When Mn$_{3}$Si$_{4}$ (space group I4/mmm, #139) is calculated with DFT (r2SCAN) (remark: the magnetic order is undecided), the total magnetic moment per atom is 0.12 μ_B/atom. When Al$_{11}$ZnTi$_{4}$ (space group P4/mmm, #123) is calculated with DFT (r2SCAN), the formation energy per atom is -0.41 eV per atom. We ran r²SCAN+rVV10 on AlCsS$_{3}$ (space group P2$_{1}$/c, #14) and found that its volume per atom is 27.9 A^3/atom. When WLu$_{6}$O$_{12}$ (space group R$\bar{3}$, #148) is calculated with hybrid DFT (HSE06), the calculated band gap E$_{g}$ is 4.50 eV. We ran r²SCAN+rVV10 on Ti$_{2}$PbO$_{6}$ (space group Pbcn, #60) and found that its calculated density is 6.60 g/cm³, its E$_{compound}$ − E$_{competing}$ phases is 5 meV per atom and its E$_{coh}$ per atom is 5.93 eV per atom. When Pt$_{4}$Ni$_{3}$ (space group R3, #146) is calculated with DFT (r2SCAN), the maximum local moment m$_{max}$ is 1.01 μ_B, the magnetization is 0.51 T, the abs((N_↑ − N_↓)/(N_↑ + N_↓)) at E$_{F}$ is 62 % and the energy of the lowest non-ferromagnetic order relative to the ferromagnetic state is 81 meV per magnetic atom. When W$_{5}$SrB$_{18}$ (space group P3m1, #156) is calculated with DFT (r2SCAN), the volume per atom is 10.0 A^3/atom. We ran DFT (r2SCAN) on neutral Va$_{N}$ in ZrLu$_{2}$CaN$_{4}$ (space group Fmm2, #42) and found that its vacancy-induced change in total magnetic moment is 0.00 μ_B. When chalcopyrite CuBSe$_{2}$ is calculated with hybrid DFT (HSE06), the calculated minimum direct energy gap is 2.38 eV, the bandgap calculated with spin–orbit coupling (SOC) is 2.34 eV, the calculated density is 5.68 g/cm³ and the E$_{compound}$ − E$_{competing}$ phases is -8 meV per atom. We ran r²SCAN+U on Ti3O5 (space group C2/m) and found that its maximum local moment m$_{max}$ is 0.59 μ_B, its magnetization is 0.00 T and its energy of the lowest non-ferromagnetic order relative to the ferromagnetic state is -65 meV per magnetic atom. We ran r²SCAN+rVV10 on a neutral Cd vacancy in Ba2CdSe3 (space group Pnma) and found that its vacancy-induced change in total magnetic moment is 0.00 μ_B. When In$_{3}$AuMg$_{6}$ (space group P2$_{1}$/m, #11) is calculated with DFT (r2SCAN), the volume per atom is 21.5 A^3/atom.